Calculated properties

When tetragonal TiVTc2 (P4/mmm) is calculated with r²SCAN, the volume is 14.2 Å³ per atom.
When monoclinic LuScBr4Cl2 (C2/m) is calculated with r²SCAN+rVV10, the volume is 29.5 Å³ per atom.
When hexagonal Ba3GaN3 (P63/m) is calculated with r²SCAN, the volume is 22.9 Å³ per atom.
When monoclinic TlBiO2 (P2/c) is calculated with r²SCAN, the volume is 21.4 Å³ per atom.
When monoclinic Na2CuZrO4 (C2/m) is calculated with r²SCAN+U, the volume is 11.6 Å³ per atom.
When double perovskite Ca2AlNbO6 is calculated with HSE06, the volume is 11.0 Å³ per atom.
We ran r²SCAN on monoclinic CaGa2P2 (P2/m) and found that its volume is 20.9 Å³ per atom.
When trigonal BiTe2 (P-3m1) is calculated with optB86b-vdW, the volume is 33.5 Å³ per atom.
We ran r²SCAN+rVV10 on CrSiS3 (P-31m) and found that its volume is 19.2 Å³ per atom.
When L12 Ni3Pt is calculated with r²SCAN, the volume is 11.9 Å³ per atom.
We ran r²SCAN on orthorhombic Sr2Pd (Pnma) and found that its volume is 32.7 Å³ per atom.
When Li2MgCd4SiTe8 (I-4m2) is calculated with r²SCAN+rVV10, the volume is 32.4 Å³ per atom.
When tetragonal Sc4FeRu4Rh (P4/m) is calculated with r²SCAN, the volume is 15.7 Å³ per atom.
We ran r²SCAN+D4 on CdSb2Se2S2 (C2/m) and found that its volume is 26.5 Å³ per atom.
We ran r²SCAN on orthorhombic CuPSe (Pnma) and found that its volume is 19.3 Å³ per atom.
We ran r²SCAN on TlSe-type InGaTe2 (I4/mcm) and found that its volume is 30.9 Å³ per atom.
We ran r²SCAN+U on SrCu2O3 (Cmmm) and found that its volume is 13.2 Å³ per atom.
We ran r²SCAN on FeNi2BeB2 (Fmm2) and found that its volume is 8.3 Å³ per atom.
We ran r²SCAN on rhombohedral Li2Ge2Te3 (R-3m) and found that its volume is 25.2 Å³ per atom.
When tetragonal Ag2ZnTiSe4 (I-42m) is calculated with r²SCAN, the volume is 25.1 Å³ per atom.
We ran r²SCAN+rVV10 on LaTe3 (Cmcm) and found that its volume is 32.3 Å³ per atom.
We ran r²SCAN on MgIrB (P6222) and found that its volume is 12.6 Å³ per atom.
We ran r²SCAN on cubic PtSnS (P213) and found that its volume is 19.6 Å³ per atom.
When BaCu2O (P4/nmm) is calculated with r²SCAN, the volume is 17.6 Å³ per atom.